Calculated properties

Crystal; System; Functional; Total spin population on the In atoms [electrons]; Total spin population on the Mn atoms [electrons]; Total spin population on the O atoms [electrons]
bixbyite In2O3; manganese-on-indium substitution, charge +1, spin 3/2, on the In site with 6 O at a mean 2.18 Å, about S6 symmetry; DD-PBE0 on HSE06 geometries; 0.04; 3.11; -0.16